{"compound": "CaLa2Se4", "space_group": "I-42d", "system": "I on the Se site (ISe), site fraction 1/16", "method": "r2SCAN", "lattice constant a [Å]": 9.057, "lattice constant c [Å]": 9.228, "mean distance from the doped site to its 9 nearest neighbours [Å]": 3.386, "change in volume per atom [%]": 1.772}
{"compound": "Fe4TaV", "space_group": "F-43m", "system": "neutral Ta monovacancy (v_Ta), pure-element reservoirs, 24-atom supercell", "method": "r2SCAN+rVV10", "remark": "doubtful", "formation energy [eV]": 2.9}
{"compound": "ordered SrYCuSe0.5S0.5Te2", "space_group": "Amm2", "method": "PET-OMat-S+D3(BJ) (machine-learned potential)", "shear modulus (Hill average) [GPa]": 31.73, "Young's modulus (Hill average) [GPa]": 78.98, "highest zone-centre vibration of the computed cell [cm⁻¹]": 268.2, "energy of mixing from SrYCuSeTe2 and SrYCuSTe2 in the Cmcm structure [meV/atom]": 0.628, "Poisson's ratio (Hill average)": 0.245, "longitudinal speed of sound in a polycrystal [km/s]": 3.987}
{"compound": "H2O6P2Zr", "space_group": "P-3", "system": "2D slab, 1-layer", "method": "r2SCAN", "hole mass (harmonic mean over directions) [m_e]": 6.437}